According to transition-state theory on r2SCAN+rVV10, the reaction Mo(NMe2)3* + H2 → MoH(NMe2)2* + HNMe2 on TiN(111), with a full layer of O in the places of the next N, and H on one O in three, carrying the product of O-H* + Mo(NMe2)4 → O-Mo(NMe2)3* + HNMe2 (0.93 nm² surface unit cell, gas-phase pressure of 10 Pa) (remark: not checked against measurements; the precursor's own reaction is doubtful) has an Ea(from adsorbed state, 250 °C) in the Arrhenius rate law of 1.70 eV, a log10 A (s⁻¹), reaction from the adsorbed state, 250 °C of 11.1, a decadic logarithm of the rate coefficient in s⁻¹ for reaction out of the adsorbed state at 250 °C of -5.3, a log10(k_−1/s⁻¹) for the reverse step at 250 °C of 7.2 and a log10 of the reaction probability at 250 °C of -18.2.
According to transition-state theory on r2SCAN+rVV10, the reaction Hf(NMe2)4 → C8H23HfN4* + H* (by C-H scission; Hf(NMe2)4 = tetrakis(dimethylamido)hafnium) at a full inhibitor layer of butanethiol (bound by BuSH → C4H9S* + ½ H2; 6.1 per nm²), less one molecule per cell, on clean W(110) (1.48 nm² surface unit cell, gas-phase pressure of 10 Pa) (remark: not checked against measurements; a higher saddle may lie on the way; a product has no bond to the surface, and might desorb; an unconfirmed saddle; the reference layer relaxed to a lower form; with estimated vibrations) has a log10(k_−1/s⁻¹) for the reverse step at 250 °C of -5.4.
According to transition-state theory on r2SCAN+rVV10, the reaction MoCl5 → MoCl4* + Cl* at a full inhibitor layer of butanethiol (bound by BuSH → C4H9S* + ½ H2; 5.9 per nm²), less one molecule per cell, on clean Cu(100) (1.01 nm² surface unit cell, gas-phase pressure of 10 Pa) (remark: not checked against measurements; an inhibitor lifts off the surface, over an unknown barrier; from a constrained structure, not a true saddle; includes a rearrangement of the surface; the adsorbed precursor is ionized, so this holds only at about one per cell; the inhibitors move aside, over an unknown barrier; the product can fall back, so it assumes a further step that takes 1 s; the reference layer relaxed to a lower form; the top may be a constrained point on the way into the layer; with estimated vibrations) has a log10(net TOF / s⁻¹) at 250 °C, without competing reactions of -1.2, a log10(net TOF / s⁻¹) at 400 °C, without competing reactions of 1.7 and a log10(net TOF / s⁻¹) at 550 °C, without competing reactions of 0.2.
At the rev-vdW-DF2//r2SCAN+rVV10 level, MoCl5 adsorbed on a full inhibitor layer of acetylacetone (enol) (bound by Hacac + OH* → C5H7O2* + H2O; 3.3 per nm²) on amorphous HfO2 with 6.7 OH per nm² (1.19 nm² cell) (remark: not checked against measurements; an electron may have moved between the precursor and the surface; one patch of a glass that a learned potential made; the adsorbed precursor is ionized, so this holds only at about one per cell) shows an adsorption energy for molecular (undissociated) adsorption, negative if favorable of -0.84 eV.
According to transition-state theory on rev-vdW-DF2//r2SCAN+rVV10, the reaction Ru(EtCp)2 → C14H17Ru* + H* (by C-H scission; Ru(EtCp)2 = bis(ethylcyclopentadienyl)ruthenium) at a full inhibitor layer of acetone (bound by acetone → C3H5O* + ½ H2; 4.4 per nm²) on clean Ru(0001) (1.57 nm² surface unit cell, gas-phase pressure of 10 Pa) (remark: not checked against measurements; a spectator ligand has slipped on or left its metal; an unconfirmed saddle; the inhibitors move aside, over an unknown barrier; with estimated vibrations) has an Ea(from adsorbed state, 250 °C) in the Arrhenius rate law of 2.71 eV, a decadic logarithm of the rate coefficient in s⁻¹ for reaction out of the adsorbed state at 250 °C of -13.2, a log10(k_−1/s⁻¹) for the reverse step at 250 °C of -0.5 and a log10 of the reaction probability at 250 °C of -25.9.
According to r2SCAN+rVV10, H2O adsorbed on a full inhibitor layer of butanoic acid (bound by nPrCOOH + OH* → C4H7O2* + H2O; 3.4 per nm²) on amorphous SiO₂ with 4.1×10¹⁴ OH/cm² (A = 1.45 nm² per cell) (remark: one patch of a glass that a learned potential made; the slab has a lower form) has a shortest O–H distance between the molecule and the surface (O in the molecule, H in the surface) of 1.67 angstrom, a shortest H–O distance between the molecule and the surface (H in the molecule, O in the surface) of 1.95 angstrom and a Bader charge of the adsorbate of 0.02 e.